| crystal | space group | case | theory | theoretical electronic band gap [eV] | experiment |
|---|---|---|---|---|---|
| HP3-S2Si | - | +0.8% biaxial strain parallel to (100) | hybrid DFT (HSE06) | 4.25 | - |
| CN6O | Pnma, No. 62 | P = 8 GPa | r2SCAN+D3(BJ) | 3.59 | - |
| Fe2Rh | Fd-3m, No. 227 | - | rev-vdW-DF2 | 0.00 | - |
| ordered In0.4Al0.6P0.4Sb0.6 | R3m, No. 160 | P = 1 GPa | mBEEF | 0.29 | - |
| Al6AsN5 | P31m, No. 157 | - | BLYP | 3.05 | - |
| Br6CaTh | C2/m, No. 12 | - | HSE06+D3(BJ) | 4.81 | - |
| ordered In0.5Ga0.5Te | P4/mmm, No. 123 | - | hybrid DFT (HSE06) | 0.00 | - |
| ordered Mg0.5Cd0.25Zn0.25O | P-4m2, No. 115 | -1% strain applied along the [001] axis | DFT (PBEsol) | 1.33 | - |
| Be3Zn5S8 | P3m1 | - | TASK | 4.24 | - |
| ordered AlP0.4As0.6 | Imm2, No. 44 | - | hybrid DFT (HSE06) | 2.13 | - |
| ordered In0.25Ga0.5Al0.25As | Pmm2, No. 25 | (001) plane strained biaxially by +1.6%, remaining dimensions unchanged | DFT (PBEsol) | 0.25 | - |
| BaSiCl4F2 | I4/mmm | - | hybrid DFT (HSE06) | 5.49 | - |
| CeGa6Ir2La | Amm2, No. 38 | +1% biaxial strain parallel to (001) | hybrid DFT (HSE06) | 0.00 | - |
| HfN4TaZr2 | P3m1, No. 156 | - | hybrid DFT (HSE06) | 0.00 | - |
| Sr2Ca2Zn2Bi3As | Cm | - | HISS | 0.87 | - |
| Rb4Sr4AsPBi2 | I4mm | on the lattice of Cs4Sr4AsPBi2 | evGW0@r2SCAN | 1.56 | - |
| Al2BN2P | Imm2 | - | PBEsol0 | 2.40 | - |
| BInN2 | P-4m2, No. 115 | P = 3 GPa | MS2 | 0.98 | - |
| ordered Rb0.5K1.5N2F | Cm, No. 8 | P = 15 GPa | AM05 | 0.00 | - |
| ordered LaOBr0.25Cl0.25I0.5 | I4mm, No. 107 | - | HISS+SOC | 4.97 | - |
| Ba3Cl3P | Pm-3m, No. 221 | - | hybrid DFT (HSE06) | 1.52 | - |
| wurtz-stannite Cu2S4SiZn | - | - | r2SCAN+rVV10 | 1.72 | band gap = 2.97 eV (wurtz-stannite, 300 K, indirect) |
| AsKLi2 | Pmmn, No. 59 | - | TASK | 2.58 | - |
| N4Si2SrZn | I-4, No. 82 | fixed CaZnSi2N4 cell | MS1 | 2.50 | - |
| Hf4Nb4NiPd3 | I4mm, No. 107 | - | hybrid DFT (HSE06) | 0.00 | - |
| Ga5SbAs4 | I-4 | - | HISS | 1.66 | - |
| cubic F6MnZr | - | -0.5% biaxial strain parallel to (001) | PBE0 | 6.42 | - |
| ordered Sc0.5Al0.5N | R-3m, No. 166 | P = 2.5 GPa | PBE0 | 2.62 | - |
| Ga2Ir2MgY | P-3m1, No. 164 | -1% biaxial strain parallel to (0001) | BLYP | 0.00 | - |
| Rh5Ta | P-62m, No. 189 | - | WC | 0.00 | - |
| TiRhAl2 | P4/mmm | - | DFT (LDA) | 0.00 | - |
| Ca2H2BrI | P4mm | - | DFT (r2SCAN) | 4.04 | - |